Within PET-MAD-S 1.6 (machine-learned potential), In3AlP2As2 (Pmm2) is found to have a ΔHf of -0.4 eV/atom.
Within r2SCAN, LaNb2Al4 (I4/mmm) is found to have a ΔHf of -0.4 eV/atom.
GaAlIn2PAs3 (Cm) was studied in SCAN+rVV10, where its ΔHf equals -0.4 eV/atom.
Within PET-MAD-S 1.6 (machine-learned potential), Mo4W3Nb2 (P-3m1) is found to have a ΔHf of -0.1 eV/atom.
Within BLYP, AuTa4C2S (P-6m2) (remark: doubtful: it includes the strain energy of another functional's geometry) is found to have a ΔHf of -0.6 eV/atom.
Ni3Ta8C (P422) was studied in LDA (remark: doubtful: it includes the strain energy of another functional's geometry), where its ΔHf equals -0.2 eV/atom.
MgHgZn3Se5 (R3m) was studied in HSE06, where its ΔHf equals -0.8 eV/atom.
SnMgF6 (Fm-3m) was studied in HSE06, where its ΔHf equals -3.0 eV/atom.
Mg2CdHgZnS5 (Cm) was studied in HSE06, where its ΔHf equals -1.0 eV/atom.
Within HSE06+D3(BJ), LaHBr2 (P63/mmc) is found to have a ΔHf of -2.0 eV/atom.
AlZnPdTi (F-43m) was studied in HSE06, where its ΔHf equals -0.6 eV/atom.
Within r²SCAN+D4, Hg6BeTe7 (R3m) (remark: doubtful: it includes the strain energy of another functional's geometry) is found to have a ΔHf of -0.2 eV/atom.
Within PBEsol, AuLa2Sb (P4/mmm) is found to have a ΔHf of -0.9 eV/atom.
ZnRhRuV (F-43m) was studied in r2SCAN, where its ΔHf equals -0.4 eV/atom.
Within r2SCAN, BeSrAsH (P3m1) is found to have a ΔHf of -0.9 eV/atom.
Within r²SCAN+rVV10, PbHf2Sr3O9 (P-3m1) is found to have a ΔHf of -3.1 eV/atom.
In2CdS4 (P-42m) was studied in PET-OMat-S (machine-learned potential), where its ΔHf equals -0.6 eV/atom.
NiCoIr2 (I-4m2) was studied in HSE06 (remark: doubtful: a missing or small moment may come from starting with too little spin, or none), where its ΔHf equals 0.3 eV/atom.
RbC2O2 (C2/m) was studied in LDA (remark: doubtful: it includes the strain energy of another functional's geometry), where its ΔHf equals -1.2 eV/atom.
Within HSE06, ZnCaOTe (P63mc) is found to have a ΔHf of -1.7 eV/atom.
Within optB86b-vdW, Sc2GeSe4 (R-3m) (remark: doubtful: it includes the strain energy of another functional's geometry) is found to have a ΔHf of -0.6 eV/atom.
Ni2Rh3 (C2/m) was studied in r2SCAN, where its ΔHf equals 0.1 eV/atom.
Cd2ZnSTe2 (P3m1) was studied in N12, where its ΔHf equals -0.3 eV/atom.
Within r²SCAN+rVV10, Pd5NiTa4 (Cmmm) is found to have a ΔHf of -0.3 eV/atom.